Relaxed structures from a DFT study of the aqueous equilibrium [Pb(C2O4)(H2O)3] ⇌ [Pb(C2O4)(OH)(H2O)2]⁻ + H⁺; ligand, in any protonation state: oxalate

They can include metastable forms and fragments. Learned potentials proposed many of the starting structures.

A dissolved species (2 C, 1 H, 5 O and 1 Pb atoms, charge -1, singlet), relaxed in B3LYP-D4 in a continuum of water:
9
pbc="F F F"
Pb 1.956 -0.324 -0.588
O 0.22 1.317 -0.599
C -0.688 1.256 0.297
O -1.642 2.04 0.402
C -0.568 0.084 1.345
O 0.431 -0.701 1.214
O -1.437 -0.007 2.224
O 0.595 -1.58 -1.833
H 1.132 -2.085 -2.464

A dissolved species (2 C, 3 H, 6 O and 1 Pb atoms, charge -1, singlet), relaxed in B3LYP-D4 in a continuum of water:
12
pbc="F F F"
Pb 1.108 -0.783 -1.043
O 1.581 -0.754 1.343
C 0.981 0.088 2.087
O 1.129 0.197 3.315
C -0.029 1.067 1.373
O -0.148 0.939 0.11
O -0.638 1.894 2.068
O -0.473 -2.251 -0.443
O -0.942 0.36 -2.541
H -0.836 -2.654 -1.247
H -0.589 0.947 -3.229
H -1.143 0.95 -1.794

A dissolved species (2 C, 5 H, 7 O and 1 Pb atoms, charge -1, singlet), relaxed in B3LYP-D4 in a continuum of water:
15
pbc="F F F"
Pb 0.733 0.016 -1.829
O 0.531 0.17 0.58
C -0.358 -0.495 1.206
O -0.394 -1.741 1.291
C -1.495 0.34 1.871
O -1.892 1.346 1.216
O -1.932 -0.049 2.976
O 2.617 1.168 -1.532
O -0.867 1.993 -1.193
O 1.398 -2.435 -0.708
H 0.774 -2.339 0.054
H 2.718 1.403 -0.596
H -1.629 2.039 -1.792
H 1.039 -3.16 -1.243
H -1.244 1.741 -0.3

A dissolved species with 12 outer waters (2 C, 25 H, 17 O and 1 Pb atoms, charge -1, singlet), relaxed in B3LYP-D4 in a continuum of water:
45
pbc="F F F"
Pb -0.138 2.972 2.541
O -1.534 2.711 0.606
C -1.948 1.549 0.279
O -2.632 1.285 -0.717
C -1.544 0.374 1.235
O -0.819 0.666 2.235
O -1.952 -0.768 0.952
O 1.604 2.62 1.145
H 2.34 3.189 1.423
O -2.068 -1.176 -3.871
H -1.68 -1.414 -2.991
H -2.976 -1.513 -3.845
O -2.151 -2.838 2.727
H -2.092 -2.068 2.108
H -2.883 -3.376 2.388
O 2.514 0.134 0.804
H 2.195 1.07 0.964
H 2.102 -0.395 1.531
O 5.243 0.021 0.86
H 4.253 0.061 0.874
H 5.499 -0.041 1.791
O 1.238 0.023 -1.635
H 1.713 -0.053 -0.772
H 1.086 0.995 -1.719
O -0.832 -1.667 -1.478
H -0.093 -0.999 -1.538
H -1.36 -1.376 -0.705
O 1.231 -1.142 2.872
H 0.425 -0.599 2.742
H 0.969 -2.061 2.619
O 0.573 -3.84 -0.575
H 0.16 -4.64 -0.934
H 0.034 -3.089 -0.932
O 0.427 -3.692 2.19
H 0.476 -3.771 1.208
H -0.523 -3.515 2.38
O -1.178 4.4 -1.526
H -0.953 5.282 -1.193
H -1.416 3.879 -0.723
O 1.17 2.786 -1.524
H 1.329 2.776 -0.542
H 0.379 3.354 -1.638
O -1.973 1.606 -3.45
H -2.19 1.633 -2.497
H -2.026 0.649 -3.669

A dissolved species with 12 outer waters (2 C, 27 H, 18 O and 1 Pb atoms, charge -1, singlet), relaxed in B3LYP-D4 in a continuum of water:
48
pbc="F F F"
Pb 0.495 -0.749 -1.721
O 1.546 -0.51 0.566
C 1.241 0.494 1.28
O 1.491 0.64 2.489
C 0.485 1.647 0.533
O 0.249 1.46 -0.699
O 0.162 2.671 1.168
O -1.037 -1.744 -0.335
O -1.725 0.102 -2.718
H -1.789 -2.007 -0.89
H -1.546 0.781 -3.418
H -2.232 0.581 -2.008
O -2.074 -0.052 1.375
H -2.71 -0.536 1.921
H -1.665 -0.742 0.763
O 2.539 -2.916 1.268
H 3.41 -3.02 0.855
H 2.236 -2.006 1.01
O -1.946 3.908 -0.144
H -1.186 3.562 0.384
H -2.423 4.51 0.445
O 0.179 -4.01 -2.822
H 0.979 -3.59 -3.172
H 0.321 -4.053 -1.842
O -2.199 -2.604 -3.472
H -1.348 -3.028 -3.225
H -2.09 -1.659 -3.24
O 5.102 -0.93 4.699
H 5.039 -0.978 5.665
H 4.193 -1.154 4.377
O -0.244 3.557 -2.39
H -0.003 2.8 -1.804
H -0.946 3.992 -1.87
O 0.277 3.416 3.82
H 0.293 3.059 2.902
H 0.752 2.755 4.344
O 2.594 -1.546 3.767
H 2.663 -2.186 3.029
H 2.205 -0.747 3.334
O 0.305 -4.044 -0.073
H -0.235 -3.203 -0.078
H 1.143 -3.78 0.363
O -3.093 1.393 -0.734
H -2.801 0.893 0.068
H -2.754 2.303 -0.583
O -1.117 2.079 -4.495
H -0.841 2.713 -3.782
H -1.897 2.479 -4.908

A dissolved species with 12 outer waters (2 C, 29 H, 19 O and 1 Pb atoms, charge -1, singlet), relaxed in B3LYP-D4 in a continuum of water:
51
pbc="F F F"
Pb 1.896 -1.133 -1.657
O 2.259 -0.806 0.838
C 1.256 -0.701 1.608
O 1.3 -0.563 2.844
C -0.149 -0.751 0.924
O -0.19 -1.193 -0.263
O -1.141 -0.355 1.571
O 1.138 1.02 -1.857
O -0.017 -1.429 -3.59
O 4.166 0.353 -1.654
H 1.707 1.498 -2.479
H -0.628 -0.698 -3.354
H -0.542 -2.257 -3.48
H 4.909 -0.186 -1.343
H 4.091 1.087 -0.99
O -1.335 0.861 -2.598
H -1.549 1.56 -3.234
H -0.366 1.015 -2.33
O 4.532 0.189 1.985
H 3.724 -0.256 1.624
H 4.338 0.326 2.925
O -1.408 3.305 1.028
H -1.927 2.65 0.512
H -1.331 2.878 1.916
O -1.512 -3.713 -3.156
H -1.954 -3.354 -2.343
H -2.223 -3.819 -3.807
O -2.448 -2.603 -0.868
H -3.227 -1.999 -0.924
H -1.675 -2.021 -0.667
O -2.713 1.105 -0.24
H -2.205 1.034 -1.088
H -2.221 0.534 0.394
O -4.56 -0.821 -0.897
H -4.901 -0.629 -1.784
H -3.988 -0.044 -0.669
O 3.977 2.309 0.281
H 3.014 2.467 0.402
H 4.216 1.672 0.994
O 1.215 2.424 0.397
H 0.328 2.802 0.584
H 1.122 1.897 -0.446
O 1.689 1.943 3.937
H 1.712 1.023 3.59
H 1.915 1.861 4.876
O -2.651 -4.313 1.284
H -2.75 -5.199 0.905
H -2.595 -3.712 0.502
O -1.086 1.813 3.347
H -1.057 0.985 2.818
H -0.156 1.947 3.632
